First-principles data

| compound | system | method | remark | result |
|---|---|---|---|---|
| α-cristobalite SiO2(101) with 4.9 single silanols per nm² | band of the antisymmetric Hf-O stretch of OH bonded to Hf (one mode per cell) at the reacting site before the step Hf-O-H* + Ti(OMe)4 → Hf-O-Ti(OMe)3* + MeOH (earlier: HfCl4 binds at O-H and loses Cl as HCl, then H2O replaces the grafted group's Cl with OH, releasing HCl (three times)), 1.6 nm² cell | GGA-PBEsol | - | avg. bond length (stretching bonds) 2.040 angstrom |
| bare monoclinic HfO2(-111) | band of the antisymmetric Hf-O stretch of O bonded to four Hf (mixed with the antisymmetric Hf-O stretch of O bonded to three Hf; one mode per cell) at the reacting site after the step HfCl4 → HfCl3* + Cl*, 1.3 nm² cell | GGA-PBEsol | the product may have lower forms | avg. bond length (stretching bonds) 2.231 angstrom |
| uncovered (110) face of molybdenum | band of the symmetric Mo-O stretch of O bonded to three Mo (one mode per cell) at the reacting site after the step OMe* → O* + CH3* (earlier: OMe is adsorbed alone), 1.1 nm² supercell | GGA-PBEsol | the product may have lower forms | avg. bond length (stretching bonds) 2.047 angstrom |
| uncovered (0001) face of ruthenium | band of the C-O stretch of O bonded to C and Ru (the higher in wavenumber of 2 such; one mode per cell) at the reacting site after the step W(CO)6 → W(CO)5* + CO*, 1.0 nm² supercell | rev-vdW-DF2 | the product may have lower forms | avg. bond length (stretching bonds) 1.230 angstrom |
| (0001)-oriented β-Si3N4 with 6.0 NH2 and 6.0 NH surface species per nm² | band of the Si-C stretch of CH3 bonded to Si (mixed with the skeletal bend at Si bonded to C and three N; symmetric Si-N stretch of NH bonded to two Si; the higher in wavenumber of 2 such; one mode per cell) at the reacting site after the step N-H* + SiMe2(NMe2)2 → N-SiMe(NMe2)2* + CH4, 1.5 nm² supercell | GGA-PBEsol | the product may have lower forms | avg. bond length (stretching bonds) 1.873 angstrom |
| otherwise adsorbate-free Si(001)(2×1) | band of the symmetric Ge-Si stretch of SiH2 bonded to two Ge (one mode per cell) at the reacting site before the step SiH2* → SiH* + H* (bridging neighbouring atoms of two dimers in one row (Ge and Ge)), 2.4 nm² supercell | r2SCAN+rVV10 | - | avg. bond length (stretching bonds) 2.446 angstrom; Cartesian interatomic force constant along the bond 6.0 eV/Å² |